Computed values

compound	case	theory	remark	result
reaction Mo(C6H6)2* → Mo(cyclo[CCHCHCHCHCH])(C6H6)* + H* on Si-terminated tetragonal MoSi2(112) precovered with 1.2 C6H6 per nm²	1.65 nm² cell	optB88-vdW//rev-vdW-DF2	the same calculation in rev-vdW-DF2 missed its lab check on clean surfaces' barriers; an adsorbed state may be short-lived	activation barrier from the adsorbed reactant 1.20 eV
Ru(acac)3(ads) → Ru(CH₃C(O)CHC(CH₂)O)(acac)2(ads) + H(ads) on acac-precovered Ru(101̄5) (1.2 acac/nm²)	1.69 nm² cell, acac: acetylacetonate	rev-vdW-DF2	this method missed its lab check on clean surfaces' barriers	activation barrier from the adsorbed reactant 0.27 eV; energy of the transition state relative to the gas-phase reactant -4.31 eV; energy of the transition state less that on the clean surface, both relative to the gas 0.84 eV
reaction Ta(CH₃)₃Cl₂* → Ta(CH₂)(CH₃)₂Cl₂* + H* on Al-terminated Al₃Ta(110) precovered with 17.2 H per nm²	1.4 nm² cell	rev-vdW-DF2	this method missed its lab check on clean surfaces' barriers; the surface itself rearranges; the layer rearranges into a higher form than its reference, and a lower one may exist; the search may have missed a lower arrangement of the layer; may include a further rebuilding of the surface; a lower path may have been missed	activation barrier from the adsorbed reactant 1.42 eV; energy of the transition state relative to the gas-phase reactant 0.74 eV
the reaction SiH2Cl2* → SiHCl2* + H* on Ni/Si-terminated NiSi(111) precovered with 1.9 Me-amd per nm²	1.54 nm² cell, Me-amd: N,N'-dimethylacetamidinate	rev-vdW-DF2	this method missed its lab check on clean surfaces' barriers; an adsorbed state may be short-lived; the barrier may be too high, as the path starts above the reactants' lowest state; the layer rearranges into a higher form than its reference, and a lower one may exist; the search may have missed a lower arrangement of the layer; the saddle is mainly another motion than the bond's breaking	activation barrier from the adsorbed reactant 0.45 eV
the reaction CF2C(O)CHC(CF3)O* → CF2C(O)CC(CF3)O* + H* on Al/Cu-terminated η2-CuAl(001) (axes b < c < a)	-	r²SCAN+rVV10//rev-vdW-DF2	the same calculation in rev-vdW-DF2 missed its lab check	activation barrier from the adsorbed reactant 1.84 eV
CH₃N* → CH₂N* + H* on the Sc/Si-terminated ScSi(010) surface (lattice constants c < a < b)	-	optB88-vdW//rev-vdW-DF2	the same calculation in rev-vdW-DF2 missed its lab check	activation barrier from the adsorbed reactant 0.71 eV
the reaction SiHCl3* → SiHCl2* + Cl* on Si-terminated TaSi2(10-12) precovered with 7.9 Cl per nm²	1.53 nm² cell	r²SCAN+rVV10//rev-vdW-DF2	the same calculation in rev-vdW-DF2 missed its lab check on clean surfaces' barriers; the surface itself rearranges; the layer rearranges into a lower form than its reference; the layer has a lower arrangement that the search missed; counts from the reactant's rearranged layer; the top may be too high, as its layer is in a higher form than the reactant's; may include a further rebuilding of the surface	activation barrier from the adsorbed reactant 2.25 eV
formation of Mo(NH₃)* and PF₃* from Mo(NH₃)(PF₃)* on the Mo/N-terminated (001) facet of β-phase Mo₂N	-	rev-vdW-DF2	this method missed its lab check; only an estimate, as no saddle converged	activation barrier from the adsorbed reactant 0.00 eV
reaction AlI* → Al* + I* on Al/Cu-terminated θ-CuAl2(101)	-	rev-vdW-DF2	this method missed its lab check	activation barrier from the adsorbed reactant 0.21 eV; energy of the transition state relative to the gas-phase reactant -1.80 eV
reaction Rh(cod)(Cp)* → Rh(cod)* + (Cp)* on Rh(211) precovered with 7.9 NH per nm²	1.78 nm² cell, cod: 1,5-cyclooctadiene	rev-vdW-DF2	this method missed its lab check on clean surfaces' barriers	activation barrier from the adsorbed reactant 2.10 eV; energy of the transition state relative to the gas-phase reactant 1.09 eV
reaction TiCpCl3* → TiCpCl2* + Cl* on Al-terminated γ-TiAl(110) precovered with 5.8 C2H5 per nm²	1.37 nm² cell	RPBE//rev-vdW-DF2	the surface itself rearranges; the layer rearranges into a higher form than its reference, and a lower one may exist; may include a further rebuilding of the surface; a lower path, on which other bonds change too, may exist; the reactant is unbound in this method, so this means little	activation barrier from the adsorbed reactant 2.15 eV
reaction Ti(N(CH3)2)2Cl2* → Ti(N(CH3)2)2Cl* + Cl* on Si-terminated C54-TiSi2(111) precovered with 13.9 H per nm²	1.36 nm² cell	r²SCAN+rVV10//rev-vdW-DF2	the same calculation in rev-vdW-DF2 missed its lab check on clean surfaces' barriers; the surface itself rearranges; may include a further rebuilding of the surface	activation barrier from the adsorbed reactant 1.09 eV
*CH₃CCH → *CH₃CC + *H on Ni₂Al₃(101̄1) (Al-terminated)	-	RPBE//rev-vdW-DF2	-	activation barrier from the adsorbed reactant 1.47 eV; energy of the transition state relative to the gas-phase reactant -0.41 eV
Mo(CH₂CHCHCH₂)₂* dissociation to Mo(CH₂CHCHCH₂)(CH₂CHCCH₂)* + H* at the (110) surface of molybdenum	-	r²SCAN+rVV10//rev-vdW-DF2	the same calculation in rev-vdW-DF2 missed its lab check	activation barrier from the adsorbed reactant 0.62 eV
reaction Pt(MeCp)(CH3)3* → Pt(MeCp)(CH3)2* + CH3* on Pt(111)	-	rev-vdW-DF2	this method missed its lab check; only an estimate, as no saddle converged	activation barrier from the adsorbed reactant 0.58 eV; energy of the transition state relative to the gas-phase reactant -0.88 eV
the reaction HCN* → CH* + N* on Si/Ti-terminated Ti5Si3(0001)	-	rev-vdW-DF2	this method missed its lab check; the program warned about an electronic state	activation barrier from the adsorbed reactant 1.58 eV; energy of the transition state relative to the gas-phase reactant -2.62 eV